Simulation summary

When the (001) surface of weberite-type La3TaO7 (Cmcm) (ending in 2 O over LaTa, from the bulk band edges) is calculated with hybrid DFT (HSE06), the ionisation energy is 6.66 eV. When the (100) surface of MgAl2S4 (Pnma) (ending in Mg over 2 S, from the bulk band edges) is calculated with DFT (r2SCAN), the ionisation energy is 6.95 eV. We ran DFT (r2SCAN) on Ba₂V₂O₇(001) (P1̄) (outermost layer O, subsurface BaO₃, from the bulk band edges) and found that its ionisation energy is 6.47 eV. We ran hybrid DFT (HSE06) on the (11-1) surface of Cu2NiSiO5 (C2/m) (ending in Cu over O, from the bulk band edges) and found that its ionisation energy is 7.48 eV. We ran DFT (r2SCAN) on the (110) surface of Ba8In8O19 (Cm) (ending in Ba over O and In2O3, from the bulk band edges) and found that its ionisation energy is 3.82 eV. When Sr₃Y(BO₃)₃(314̄2) (R3̄) (outermost layer O, subsurface O, O and BO, from the bulk band edges) is calculated with DFT (r2SCAN), the ionisation energy is 5.73 eV. We ran r2SCAN+U on BaNi₂V₂O₈(0001) (R3̄) (outermost layer half a layer of Ba, subsurface O, from the bulk band edges) and found that its ionisation energy is 5.24 eV. When α-P₃N₅(100) (C2/c) (outermost layer N, subsurface PN, from the bulk band edges) is calculated with hybrid DFT (HSE06), the ionisation energy is 7.36 eV. When Ag₂BeSiS₄(110) (I4̄) (outermost layer half a layer of AgBe, subsurface S, from the bulk band edges) is calculated with DFT (r2SCAN), the ionisation energy is 5.98 eV. We ran DFT (r2SCAN) on SrCuSF(102) (P4/nmm) (outermost layer CuF, subsurface SrS, from the bulk band edges) and found that its ionisation energy is 3.62 eV. We ran hybrid DFT (HSE06) on the (10-14) surface of Y2CS (R-3m) (ending in Y over CS, from the bulk band edges) and found that its ionisation energy is 3.86 eV. When SrCrF₆(010) (C2/m) (outermost layer 2 F, subsurface SrCrF₂, from the bulk band edges) is calculated with hybrid DFT (HSE06), the ionisation energy is 9.71 eV.